Calculated properties

According to RPBE//rev-vdW-DF2, cyclohexa-1,3-diene on the Rh(111) surface (1.57 nm² cell, chd: 1,3-cyclohexadiene) (remark: not checked against measurements; a forced packing, past saturation) has a mean adsorption energy per adsorbate (negative if bound) (3.2 per nm²) of 0.14 eV. At the binary-encounter-Bethe (BEB) theory on Hartree-Fock orbitals with an ωB97M-V threshold level, gaseous PbBr2 (name: lead dibromide) (remark: not checked against measurements; too low, as an outer core shell is left out) shows an electron-impact ionization rate coefficient (Maxwellian electrons, kT = 2 eV) of 5.2e-16 m³/s, an electron-impact ionization rate coefficient (Maxwellian electrons, kT = 3 eV) of 4.1e-15 m³/s, an electron-impact ionization rate coefficient (Maxwellian electrons, kT = 5 eV) of 2.4e-14 m³/s and an electron-impact ionization rate coefficient (Maxwellian electrons, kT = 10 eV) of 1.1e-13 m³/s. According to HSE06 on r2SCAN geometries, a Ga atom (neighbours O at 1.85, 1.88, 1.89, 1.93 and 2.26 Å; nearest metal Ga at 3.08 Å; 3.48 Å from the defect) at interstitial H (charge +1; as a hydroxyl; nearest metals Ga at 2.3 Å, Ga at 2.4 Å, Zn at 2.4 Å, Ga at 2.7 Å and Ga at 2.8 Å) in a-Ga-Zn-O (cation ratio Ga:Zn = 5:1) (remark: such values missed their lab check; a learned potential made the glass; the sign means little, as η is near 1) has a quadrupole coupling C_Q of ⁷¹Ga of -10.3 MHz and a field-gradient asymmetry η of 0.98. At the transition-state theory on r2SCAN+rVV10 (no better than guessing on published processes) level, the initial uptake of MoCl5 after the inhibitor acetylacetone (enol) (100 Pa; a full layer wherever it stays) on adsorbate-free Mo(110) against model SiOCH (methylated a-SiO2, 2.8 Si-bound CH3 and 1.4 OH per square nanometre) (partial pressure of the precursor: 10 Pa) (remark: this method missed its lab check on sticking probabilities; first steps on ideal surfaces, not a film's selectivity; one patch of a glass that a learned potential made; the limits are for a further step that takes 1 s or no time; the slab may have a lower form; this approach missed its lab check on selectivity; uptake on Mo(110) is rough) shows a lower limit of log10 of the uptake rate on Mo(110) over that on SiOCH (400 °C) of -2.8, a lower limit of log10 of the uptake rate on Mo(110) over that on SiOCH (550 °C) of -4.7, a upper limit of log10 of the uptake rate on Mo(110) over that on SiOCH (400 °C) of 3.7 and a upper limit of log10 of the uptake rate on Mo(110) over that on SiOCH (550 °C) of 3.3. At the optB88-vdW//rev-vdW-DF2 level, the surface reaction cyclo[C(CH2)CCHCHCH](ads) → cyclo[C(CH2)CCCHCH](ads) + H(ads) on ScSi(010) with Sc/Si termination (cell with c < a < b) (remark: not checked against measurements) shows a reaction energy (each species adsorbed separately) of 0.20 eV. According to r2SCAN on r2SCAN+rVV10 geometries, a surface Hf atom (bonded to 3 O and 4 F, and to F of the adsorbate; 2.2 Å below the adsorbate-free surface's top heavy atom) beside reacted F2 (split into 2 × F (on Hf)) on fluorinated monoclinic HfO2(-111), with 18.3 F per nm² (coverage 0.76 per nm²) (remark: the surface is metastable, as it has a lower form; other products may be lower) has a Bader charge of Hf (ground state) of 2.75 e and a Bader charge of Hf (with the core hole, counting its charge) of 2.92 e. According to PBEsol ΔSCF on r2SCAN+rVV10 geometries, a C atom (bonded to 2 H, O and C) of intact adsorbed EtOH on clean AlN(10-10) (θ = 1.08 nm⁻²) (remark: its lab check passed, but had no case like this; at best metastable, as a reacted form is lower) has a core-level C 1s binding energy (from the vacuum level of the adsorbate-free surface, calibrated to one measured line) of 292.23 eV. According to HSE06, the complex formed by a phosphorus dopant on a silicon site and a vacancy on the silicon sublattice (P_Si–V_Si) in 4H-SiC (4H polytype, charge -1, spin 1, on the hexagonal site of Si and the quasi-cubic site of Si, about Cs symmetry, nucleus: C with 4 Si at 1.88 to 1.91 Å, 2.95 Å from the atom with the most spin, mean of 2 alike) has an isotropic ¹³C hyperfine coupling a of 6.58 MHz, an axial ¹³C hyperfine coupling b (A∥ = a + 2b) of 2.66 MHz, a net spin on the atom (in its Voronoi cell) of 0.044 electrons, a net s spin on the atom (in its PAW sphere) of 0.003 electrons and a net p spin on the atom (in its PAW sphere) of 0.027 electrons. At the LAK on r2SCAN geometries level, a Zn atom (bonded to 3 O; 2.40 Å from the defect) at an O vacancy holding two H (charge +2; as one H on metal and a hydroxyl; the missing O was bonded to 2 In and 1 Ga; nearest metals Ga at 1.7 Å, In at 2.0 Å, In at 2.3 Å, In at 3.6 Å and Zn at 4.6 Å) in amorphous InGaZnO4 of low density (4.75 g/cm³) (remark: such values missed their lab check; a learned potential made the glass) shows a quadrupole coupling C_Q of ⁶⁷Zn of 54.3 MHz. According to DD-PBE0, Cl_O in amorphous In-Ga-Zn-O (In:Ga:Zn = 2:2:1) (O site with Ga–O = 1.86 Å and In–O = 2.09, 2.23 Å before defect formation, E_F = E_CBM, chemical potentials from ½Cl2 and ½O2) (remark: a learned potential made the glass; not checked against measurements; one site in one model) has a formation energy (charge +1) of 1.47 eV. At the PBEsol level, perovskite BaTiO3 (stress-free, space group R3m, pseudocubic axes a ≤ b ≤ c, single domain at 0 K and fixed strain) (remark: the same calculation in r2SCAN+rVV10 missed its lab check; the cell is polar, so this may be a frozen ferroelectric's response) shows a lowest principal static permittivity of 34.4, a middle principal static permittivity of 66.1 and a highest principal static permittivity of 67.4. At the HSE06-D3(BJ)//r2SCAN+rVV10 level, the reaction Zn* + 2 F* + 2 CH3SH(g) → Zn vacancy + Zn(SCH3)2(g) + 2 HF(g) at a top Zn atom (originally bonded to 4 F and 1 O) on fluorinated ZnO(10-10) in the wurtzite structure, 11.9×10¹⁴ F/cm² (1.34 nm² slab cell) (remark: r2SCAN+rVV10 missed its lab check on which materials etch; the surface is metastable, as it has a lower form) shows an overall reaction energy per atom removed of 2.05 eV. According to RPBE//r2SCAN+rVV10, tricarbonyl(2,3-dimethylbutadiene)ruthenium adsorbed on clean W(110) (in-plane cell area 1.13 nm²) (remark: not checked against measurements) has a molecular adsorption energy (negative if bound) of -2.42 eV. According to r2SCAN+rVV10, vacancy-compensated Ca-doped Pca2₁ HfO2, Ca on 3.12% of cation sites and vacancies on 1.56% of O sites (in-plane lattice fixed to the polar phase's (111) plane at +2% biaxial strain, most stable orientation of this phase, one Hf31CaO63 special quasirandom structure) (remark: not checked against measurements) has an energy relative to the polar Pca21 film of 0.0 meV per formula unit. At the RPBE//rev-vdW-DF2 level, the reaction Al(CH3)2Cl* + ScI3* → Al(CH3)2ClI* + ScI2* on Al/Sc-terminated Al3Sc(111) (remark: this method puts whole depositions too far uphill) shows a reaction energy (each species adsorbed separately) of 0.90 eV. At the RPBE//rev-vdW-DF2 level, the reaction Mo((CH3)3CN)2(N(CH3)2)2* → Mo(CH3C(CH2)(CH3)N)((CH3)3CN)(N(CH3)2)2* + H* on Mo(110) precovered with 24.0 B per nm² (1.75 nm² cell) (remark: the search may have missed a lower arrangement of the layer; it binds differently on the clean surface) shows an energy of the transition state less that on the clean surface, both relative to the gas of -0.07 eV. At the PBE0-D3(BJ)//ωB97X-D3(BJ) level, the gas-phase dissociative ionization e⁻ + WCp(NO) → WCp⁺ + NO + 2 e⁻ (remark: not checked against measurements; a ground state's spin is unsure) shows a thermochemical threshold energy at 0 K of 10.15 eV. According to transition-state theory on RPBE//r2SCAN+rVV10, the reaction GeH3* + H* → GeH2* + H2(g) (elimination from an adsorbed fragment; the group's H leaves with the other site's H) at two bonded surface atoms (Ge-GeH3 and Ge-H) on otherwise H-covered Si(110) (1.25 nm² cell) (remark: not checked against measurements; may be too high, as the path was followed without spin) has a log10 of the rate constant of crossing the barrier in s⁻¹ (400 °C) of 0.3, a log10 of the rate constant of crossing the barrier in s⁻¹ (600 °C) of 3.2, a log10 of the rate constant of crossing the barrier in s⁻¹ (800 °C) of 5.1 and a log10 of the rate constant of crossing the barrier in s⁻¹ (1000 °C) of 6.4. At the HSE06 level, HfO2 in the tetragonal P42/nmc phase with 12.5% lutetium and 12.5% tantalum substitution on the cation sublattice (unstressed, disorder represented by a single Hf24Lu4Ta4O64 quasirandom cell) (remark: not checked against measurements; the tetragonal cell is distorted, and is tetragonal only on average) shows a shortest edge of the pseudocubic cell of 5.081 Å, a middle edge of the pseudocubic cell of 5.093 Å and a longest edge of the pseudocubic cell of 5.182 Å. At the PBEsol ΔSCF on r2SCAN+rVV10 geometries level, a surface Si atom (bonded to 3 Co and 3 Si, and to Cl of the adsorbate; 0.1 Å below the adsorbate-free surface's top heavy atom) beside reacted Cl2 (split into 2 × Cl (on Co and Si)) on clean Si-Co-Si trilayer-terminated CoSi2(111) (θ = 0.91 nm⁻²) (remark: its lab check passed, but had no case like this; other products may be lower) shows a core-level Si 2p3/2 binding energy (from the Fermi level, calibrated to one measured line) of 99.75 eV and a core-level Si 2p3/2 binding-energy shift (relative to the substrate's own line) of 0.18 eV. According to rev-vdW-DF2 on r2SCAN+rVV10 geometries, one CO molecule in reduced-density amorphous SiO2 (bottleneck geometry for a single cell: centre to nearest atom of the empty glass 2.88 Å, ring composition 9 Si and 9 O, shortest guest–glass separation C···O 2.85 Å) (remark: not checked against measurements; the glass is a bond-switching model) has a barrier to permeation (highest point of the easiest path through the glass, relative to the free gas) of -0.06 eV and a barrier to diffusion (highest point of the easiest path through the glass, relative to the lowest site) of 0.22 eV. According to LAK, O interstitial in a TiN(001)/amorphous HfO2/TiN(001) stack (distance to the outermost electrode plane 1.7 Å, interface 1, sheet density 8.6×10¹³ cm⁻²) (remark: one site in one model; the defect moves or rebonds away from this site) has a number of Bader electrons that the electrode gains from the defect of -0.97 and a Bader charge of the O atom of -1.30 e. At the DD-r2SCAN level, an interstitial niobium atom (Nb_i) in diamond cubic Si (μ_tot(q = 0) = 1 μB, μ_tot(q = -1) = 0 μB) (remark: such barriers missed their lab check, and real ones can be far lower) shows a classical capture barrier from the configuration-coordinate curves (electron capture at charge 0) of 0.13 eV, a Marcus capture barrier (electron capture at charge 0) of 0.09 eV and a Marcus capture barrier (hole capture at charge -1) of 2.44 eV. At the r²SCAN level, Ga on As's site at the As core of the 30° Shockley partial in GaAs (F-43m) (Burgers vector 1/6⟨112⟩, line along ⟨110⟩, glide plane (111), core structure: glide set, with its core atoms paired along the line, one defect per 16.0 Å of line) shows a distance from Ga to its nearest atom (at the core, charge -1) of 2.38 Å, a Löwdin charge of Ga (at the core, charge -1) of -0.11 e, a Hirshfeld moment of Ga (at the core, charge -1) of 0.17 μB, a distance of its best site from the core's centre (charge -1) of 1.0 Å and an excess Voronoi volume of its best site in the clean core (charge -1) of 5.3 %. According to HSE06 (relaxed in HSE06), H_i in a-Ga-Zn-O (Ga:Zn = 2:1) (Δμ = 0 relative to ½H2, E_F = CBM, sample 4 with 168 atoms) (remark: a learned potential made the glass; not checked against measurements) has a formation energy at the most stable site (charge +1) of -0.48 eV and a formation energy at the most stable site (charge -1, counting only the hydride at -1) of 0.03 eV. According to transition-state theory on rev-vdW-DF2//r2SCAN+rVV10, the reaction O-[C3H9Si]* + Ru(EtCp)2 → O-Ru(EtCp)* + [C3H9Si]EtCp (Ru(EtCp)2 = bis(ethylcyclopentadienyl)ruthenium) at a full inhibitor layer of (dimethylamino)trimethylsilane (bound by SiMe3(NMe2) + H* → SiC3H9* + C2H7N; 2.7 per nm²), less one molecule per cell, on amorphous WO3 with 4.1 OH/nm² (model of the native oxide on W) (10 Pa gas pressure, 1.46 nm² cell) (remark: not checked against measurements; from a constrained structure, not a true saddle; one patch of a glass that a learned potential made; the final products' energy is unknown; with estimated vibrations) has a log10 of the net rate per site in s⁻¹, ignoring competing reactions (150 °C) of -59.9, a log10 of the net rate per site in s⁻¹, ignoring competing reactions (250 °C) of -48.7 and a log10 of the net rate per site in s⁻¹, ignoring competing reactions (350 °C) of -41.1. At the HSE06//r2SCAN+rVV10 level, the reaction O(surface) + 1/2 S2(g) → S(surface) + 1/2 O2(g) on initially bare bixbyite In2O3(111), after replacing 5.1 O per nm² by S (1.78 nm² slab cell) (remark: not checked against measurements) shows a mean reaction energy (from zero up to this coverage) of 0.56 eV. According to r2SCAN-D4//ωB97X-D3(BJ), the gas-phase protolysis Ru(EtCp)2 + HCOOH → Ru(EtCp)(HCOO) + EtCpH (EtCpH: 1-ethylcyclopentadiene) (remark: the same calculation in ωB97M-V missed its lab check on activation energies; the saddle lies below the separated products) has an activation enthalpy at 298 K (from separated reactants, singlet path) of 150.7 kJ/mol. According to r2SCAN ΔSCF on r2SCAN+rVV10 geometries, a C atom (in CH3; bonded to 3 H, and to Al of the surface) of reacted SiMe3F (split into C2H6FSi (on Al and O) and CH3 (on Al)) on clean (0001)-oriented α-Al2O3 surface (θ = 0.73 nm⁻²) (remark: not checked against measurements; other products may be lower) has a core-level C 1s binding-energy shift (relative to C bonded to 3 H and Si in gaseous SiMe3F) of -1.91 eV, an initial-state part of the C 1s shift (relative to C bonded to 3 H and Si in gaseous SiMe3F) of -0.78 eV and a final-state (screening) part of the C 1s shift (relative to C bonded to 3 H and Si in gaseous SiMe3F) of -1.13 eV. According to scalar-relativistic PBE0, an isolated pair of neutral Ar and Os atoms (lowest electronic state found, head-on collision, by centre-of-mass energy) (remark: not checked against measurements) has a distance of closest approach (at 300 eV) of 0.840 Å, a distance of closest approach (at 1000 eV) of 0.605 Å and a distance of closest approach (at 3000 eV) of 0.4277 Å. According to r²SCAN, a Zn atom (bonded to 4 O; 3.64 Å from the defect) at an O vacancy holding two H (charge 0; as two H on metals; the missing O was bonded to 2 Ga and 1 Zn; nearest metals Ga at 1.7 Å, Zn at 1.9 Å, Ga at 2.9 Å, Zn at 3.4 Å and Zn at 3.6 Å) in a-Ga-Zn-O (cation ratio Ga:Zn = 1:5) (remark: not checked against measurements; a learned potential made the glass; includes a lasting rearrangement of the glass; with the core hole its sign may differ) has an initial-state Zn 1s binding-energy shift (relative to its element's mean in the defect-free film) of 0.19 eV and an initial-state Zn 1s binding-energy shift (relative to the same atom without the defect) of 0.04 eV. According to transition-state theory on optB88-vdW//r2SCAN+rVV10, the reaction [C6H4N3]* + HfCl4 → Cl* + [C6H4N3]HfCl3 at a full inhibitor layer of benzotriazole (bound by benzotriazole + NH2* → C6H4N3* + NH3; 3.4 per nm²), less one molecule per cell, on amorphous Si3N4 with 4.3 NH2 and 4.3 NH per nm² (1.16 nm² cell, gas at 10 Pa) (remark: not checked against measurements; an unconfirmed saddle; its edge-sharing tetrahedra may be unusually reactive; one patch of a glass that a learned potential made; the slab has a lower form; with estimated vibrations) has a log10 of the net rate per site in s⁻¹, ignoring competing reactions (150 °C) of -0.7, a log10 of the net rate per site in s⁻¹, ignoring competing reactions (250 °C) of 2.1 and a log10 of the net rate per site in s⁻¹, ignoring competing reactions (350 °C) of 2.5.